DFT results

monoclinic NiSeO₄·H₂O (C2/c, monoclinic) by r²SCAN+U shifted to the HSE06 gap → static refractive index n(0) 1.75, electronic part of the relative permittivity (ε_el) 3.06, refractive index at 589 nm 1.77, optical anisotropy Δn in the long-wavelength limit 0.073, Δn(589 nm) 0.076, ν_d 47
monoclinic promethium bromide Pm₂Br₅ (P2₁/m, monoclinic) by r²SCAN+rVV10 shifted to the HSE06 gap → static refractive index n(0) 2.34, electronic part of the relative permittivity (ε_el) 5.47, refractive index at 589 nm 2.18, optical anisotropy Δn in the long-wavelength limit 0.321, Δn(589 nm) 0.512, threshold energy for direct absorption of 1 per micrometer 1.10 eV
monoclinic barium tantalum nitride Ba₂TaN₃ (C2/c, monoclinic) by r²SCAN shifted to the HSE06 gap → static refractive index n(0) 2.36, electronic part of the relative permittivity (ε_el) 5.59, refractive index at 589 nm 2.50, optical anisotropy Δn in the long-wavelength limit 0.058, Δn(589 nm) 0.063, ν_d 12
MgRu2O8 (P1) by r²SCAN+rVV10 shifted to the HSE06 gap → static refractive index n(0) 3.20, electronic part of the relative permittivity (ε_el) 10.2, refractive index at 589 nm 2.18, optical anisotropy Δn in the long-wavelength limit 1.570, Δn(589 nm) 0.454, threshold energy for direct absorption of 1 per micrometer 0.63 eV
tetragonal sodium lanthanum selenide NaLaSe₄ (P4/nbm, tetragonal) by r²SCAN+rVV10 shifted to the HSE06 gap → static refractive index n(0) 2.67, electronic part of the relative permittivity (ε_el) 7.10, refractive index at 589 nm 2.97, optical anisotropy Δn in the long-wavelength limit 0.533, Δn(589 nm) 0.737, threshold energy for direct absorption of 1 per micrometer 2.31 eV
orthorhombic FHOSr (Pmn2₁, orthorhombic) by r²SCAN shifted to the HSE06 gap → static refractive index n(0) 1.50, electronic part of the relative permittivity (ε_el) 2.25, refractive index at 589 nm 1.51, optical anisotropy Δn in the long-wavelength limit 0.011, Δn(589 nm) 0.013, ν_d 71
Na2MgThTe4 (P2/m) by r²SCAN+rVV10 shifted to the HSE06 gap → static refractive index n(0) 2.65, electronic part of the relative permittivity (ε_el) 7.00, refractive index at 589 nm 3.01, optical anisotropy Δn in the long-wavelength limit 0.172, Δn(589 nm) 0.299, threshold energy for direct absorption of 1 per micrometer 2.25 eV
trigonal DyErO₂S (P3m1, trigonal) by r²SCAN shifted to the HSE06 gap → static refractive index n(0) 2.16, electronic part of the relative permittivity (ε_el) 4.66, refractive index at 589 nm 2.21, optical anisotropy Δn in the long-wavelength limit 0.001, Δn(589 nm) 0.000, ν_d 31
(CH3NH3)2NaRuBr6 (C2/m) by r²SCAN+rVV10 shifted to the HSE06 gap → static refractive index n(0) 1.88, electronic part of the relative permittivity (ε_el) 3.55, refractive index at 589 nm 2.09, optical anisotropy Δn in the long-wavelength limit 0.043, Δn(589 nm) 0.296, threshold energy for direct absorption of 1 per micrometer 2.09 eV
orthorhombic Na-Ag-Bi compound Na₂AgBi (Cmcm, orthorhombic) by r²SCAN+rVV10 shifted to the HSE06 gap → static refractive index n(0) 3.64, electronic part of the relative permittivity (ε_el) 13.2, refractive index at 589 nm 4.17, optical anisotropy Δn in the long-wavelength limit 0.942, Δn(589 nm) 1.287, threshold energy for direct absorption of 1 per micrometer 1.14 eV
paramelaconite (Cu₄O₃) by r²SCAN shifted to the HSE06 gap → static refractive index n(0) 2.56, electronic part of the relative permittivity (ε_el) 6.55, refractive index at 589 nm 2.86, optical anisotropy Δn in the long-wavelength limit 0.114, Δn(589 nm) 0.155, threshold energy for direct absorption of 1 per micrometer 2.57 eV
Rb4MgCd3Cl12 (Im-3m) by r²SCAN+rVV10 shifted to the HSE06 gap → static refractive index n(0) 1.74, electronic part of the relative permittivity (ε_el) 3.02, refractive index at 589 nm 1.77, ν_d 36, threshold energy for direct absorption of 1 per micrometer 4.34 eV, calculated E_onset − E_g 0.68 eV
monoclinic lithium aluminum chromium oxide Li₂AlCrO₄ (P2/m, monoclinic) by r²SCAN+U shifted to the HSE06 gap → static refractive index n(0) 1.85, electronic part of the relative permittivity (ε_el) 3.41, refractive index at 589 nm 1.87, optical anisotropy Δn in the long-wavelength limit 0.097, Δn(589 nm) 0.105, ν_d 49
monoclinic AgNa₄O₆Te (C2/c, monoclinic) by r²SCAN shifted to the HSE06 gap → static refractive index n(0) 1.92, electronic part of the relative permittivity (ε_el) 3.70, refractive index at 589 nm 2.04, optical anisotropy Δn in the long-wavelength limit 0.246, Δn(589 nm) 0.378, threshold energy for direct absorption of 1 per micrometer 2.80 eV
cubic lithium titanium iridium silicide LiTiIrSi (F4̄3m, cubic) by r²SCAN shifted to the HSE06 gap → static refractive index n(0) 3.86, electronic part of the relative permittivity (ε_el) 14.9, refractive index at 589 nm 4.64, threshold energy for direct absorption of 1 per micrometer 2.42 eV, calculated E_onset − E_g 0.60 eV, threshold energy for direct absorption of 10 per micrometer 2.44 eV
monoclinic F₇KO₄Re₂ (P2/c, monoclinic) by r²SCAN+rVV10 shifted to the HSE06 gap → static refractive index n(0) 1.80, electronic part of the relative permittivity (ε_el) 3.24, refractive index at 589 nm 1.84, optical anisotropy Δn in the long-wavelength limit 0.100, Δn(589 nm) 0.111, ν_d 31
monoclinic sodium titanium chloride Na₂Ti₃Cl₈ (C2/m, monoclinic) by r²SCAN+U shifted to the HSE06 gap → static refractive index n(0) 1.74, electronic part of the relative permittivity (ε_el) 3.02, refractive index at 589 nm 1.78, optical anisotropy Δn in the long-wavelength limit 0.054, Δn(589 nm) 0.083, ν_d 19
monoclinic barium zirconium oxide Ba₂Zr₃O₈ (C2/m, monoclinic) by r²SCAN shifted to the HSE06 gap → static refractive index n(0) 1.90, electronic part of the relative permittivity (ε_el) 3.63, refractive index at 589 nm 1.94, optical anisotropy Δn in the long-wavelength limit 0.068, Δn(589 nm) 0.074, ν_d 40
monoclinic yttrium cobalt rhodium oxide Y₂CoRhO₆ (P2₁/c, monoclinic) by r²SCAN+U shifted to the HSE06 gap → static refractive index n(0) 2.45, electronic part of the relative permittivity (ε_el) 6.00, refractive index at 589 nm 2.62, optical anisotropy Δn in the long-wavelength limit 0.085, Δn(589 nm) 0.118, threshold energy for direct absorption of 1 per micrometer 2.84 eV
monoclinic BaO₁₇Sc₄Si₅ (P2₁/m, monoclinic) by r²SCAN shifted to the HSE06 gap → static refractive index n(0) 1.75, electronic part of the relative permittivity (ε_el) 3.05, refractive index at 589 nm 1.77, optical anisotropy Δn in the long-wavelength limit 0.030, Δn(589 nm) 0.032, ν_d 58
triclinic K₄Mo₃O₇(O₂)₄·2H₂O (P1̄, triclinic) by r²SCAN shifted to the HSE06 gap → static refractive index n(0) 1.79, electronic part of the relative permittivity (ε_el) 3.19, refractive index at 589 nm 1.82, optical anisotropy Δn in the long-wavelength limit 0.044, Δn(589 nm) 0.053, ν_d 29
monoclinic N₂Te₃Y₄ (C2/m, monoclinic) by r²SCAN+rVV10 shifted to the HSE06 gap → static refractive index n(0) 2.84, electronic part of the relative permittivity (ε_el) 8.08, refractive index at 589 nm 2.90, optical anisotropy Δn in the long-wavelength limit 0.288, Δn(589 nm) 0.794, threshold energy for direct absorption of 1 per micrometer 1.14 eV
Nd4Si2O7Se3 (I41/amd) by r²SCAN shifted to the HSE06 gap → static refractive index n(0) 2.27, electronic part of the relative permittivity (ε_el) 5.17, refractive index at 589 nm 2.38, optical anisotropy Δn in the long-wavelength limit 0.012, Δn(589 nm) 0.012, ν_d 16
orthorhombic As₂BaNa₃PSr₂ (Amm2, orthorhombic) by r²SCAN+rVV10 shifted to the HSE06 gap → static refractive index n(0) 2.73, electronic part of the relative permittivity (ε_el) 7.44, refractive index at 589 nm 3.37, optical anisotropy Δn in the long-wavelength limit 0.009, Δn(589 nm) 0.134, threshold energy for direct absorption of 1 per micrometer 1.80 eV
Y2CoRuO6 (P21/c) by r²SCAN+U shifted to the HSE06 gap → static refractive index n(0) 2.32, electronic part of the relative permittivity (ε_el) 5.39, refractive index at 589 nm 2.47, optical anisotropy Δn in the long-wavelength limit 0.057, Δn(589 nm) 0.136, threshold energy for direct absorption of 1 per micrometer 1.96 eV
CeCrN2H (P4/mmm) by r²SCAN shifted to the HSE06 gap → static refractive index n(0) 4.14, electronic part of the relative permittivity (ε_el) 17.1, refractive index at 589 nm 4.65, optical anisotropy Δn in the long-wavelength limit 0.285, Δn(589 nm) 0.934, threshold energy for direct absorption of 1 per micrometer 1.41 eV
Na2EuSiO4 (I-42m) by r²SCAN shifted to the HSE06 gap → static refractive index n(0) 1.67, electronic part of the relative permittivity (ε_el) 2.80, refractive index at 589 nm 1.70, optical anisotropy Δn in the long-wavelength limit 0.038, Δn(589 nm) 0.038, ν_d 34
monoclinic lanthanum bismuth oxide La₂Bi₂O₇ (P2₁, monoclinic) by r²SCAN shifted to the HSE06 gap → static refractive index n(0) 2.32, electronic part of the relative permittivity (ε_el) 5.38, refractive index at 589 nm 2.26, optical anisotropy Δn in the long-wavelength limit 0.150, Δn(589 nm) 0.167, threshold energy for direct absorption of 1 per micrometer 1.45 eV
monoclinic rubidium iridium fluoride Rb₃IrF₇ (Cm, monoclinic) by r²SCAN shifted to the HSE06 gap → static refractive index n(0) 1.51, electronic part of the relative permittivity (ε_el) 2.29, refractive index at 589 nm 1.54, optical anisotropy Δn in the long-wavelength limit 0.031, Δn(589 nm) 0.045, threshold energy for direct absorption of 1 per micrometer 2.29 eV
orthorhombic gold oxide Au₂O₃ (Fdd2, orthorhombic) by r²SCAN shifted to the HSE06 gap → static refractive index n(0) 2.65, electronic part of the relative permittivity (ε_el) 7.01, refractive index at 589 nm 2.85, optical anisotropy Δn in the long-wavelength limit 0.408, Δn(589 nm) 0.488, threshold energy for direct absorption of 1 per micrometer 2.84 eV
triclinic C₂₆H₃₇ClO₆SSi (P1, triclinic) by r²SCAN+rVV10 shifted to the HSE06 gap → static refractive index n(0) 1.66, electronic part of the relative permittivity (ε_el) 2.74, refractive index at 589 nm 1.68, optical anisotropy Δn in the long-wavelength limit 0.062, Δn(589 nm) 0.067, ν_d 37
monoclinic sodium holmium chloride NaHoCl₄ (P2/c, monoclinic) by r²SCAN+rVV10 shifted to the HSE06 gap → static refractive index n(0) 1.70, electronic part of the relative permittivity (ε_el) 2.90, refractive index at 589 nm 1.73, optical anisotropy Δn in the long-wavelength limit 0.028, Δn(589 nm) 0.030, ν_d 42